Computed values

According to r2SCAN meta-GGA, the SnNiMn (110) surface (F$\bar{4}$3m) has a γ$_{surf}$ of 1.3 J m-2.